Computed values

missing O atom near the interface of amorphous SiO2 with amorphous InGaZnO4, atomistic model 2 (1.3 Å into the amorphous InGaZnO4 from interface 2, total charge 0, reaction: the O vacancy + H2 → 2 H on its cations) was studied in RPBE (remark: one path at one site in one model; an end point may not be fully relaxed; not checked against measurements), where its energy of the final state relative to the neutral site alone and H2 in the gas equals 0.92 eV.
an O vacancy near the interface of amorphous HfO2 on amorphous InGa3Zn2O8 (0.7 Å into the amorphous InGa3Zn2O8 from interface 2, total charge 0, reaction: the O vacancy + H2 → 2 H on its cations) was studied in r2SCAN+rVV10 (remark: one path at one site in one model; may include a change elsewhere in the stack; not checked against measurements), where its energy of the final state relative to the neutral site alone and H2 in the gas equals -0.76 eV.